Task: estimate the r²SCAN+rVV10 result for a bilayer of GaSe-type Ga2SSe (Se-Ga-Ga-S from the bottom) on H-MoTe2 with its upper layer shifted 1/6 of the cell's long diagonal from AbA AbbA stacking (sites lettered from the bottom, anions in capitals, strained to a common lattice, AbA BccB is at 1/3) (remark: not checked against measurements).
Answer: energy relative to AbA BccB stacking 44.37 meV per unit cell, d_int (distance between the layers' facing atomic planes) 3.815 Å and ΔV (top vacuum − bottom vacuum) -189.9 mV

Q: What does optB86b-vdW give for a parallel bilayer of GaS on H-MoTe2 midway between AbA BccB and AbA CaaC stacking (sites lettered from the bottom, anions in capitals, strained to a common lattice) (remark: not checked against measurements; sensitive to the choice of valence shells)?
A: The energy relative to AbA BccB stacking is 21.12 meV per unit cell and the d_int (distance between the layers' facing atomic planes) is 3.437 Å.

Task: estimate the rev-vdW-DF2 result for a parallel bilayer of GaSe-type AlS on H-MoTe2 midway between AbA BccB and AbA CaaC stacking (sites lettered from the bottom, anions in capitals, strained to a common lattice) (remark: not checked against measurements; sensitive to the choice of valence shells).
Answer: energy relative to AbA BccB stacking 18.80 meV per unit cell and d_int (distance between the layers' facing atomic planes) 3.464 Å